First-principles data

Within PBEsol (partly with r2SCAN force constants) + T-matrix and Boltzmann transport, the iron interstitial (Fe_i) in beta-Si3N4 (P63/m, No. 176) (neutral, 2 unpaired electrons, 1e20 defects/cm³, averaged over directions) (remark: the same calculation in r2SCAN missed its lab check; leaves out scattering by the defect's spin or reorientation; may not be converged in the phonon mesh; this method makes the pure crystal's conductivity far too high; rough, as an atom is too loosely held to be harmonic) is found to have a lattice thermal conductivity at 300 K with defect scattering from force-constant changes only (defect mass neglected) of 89.3 W m⁻¹ K⁻¹.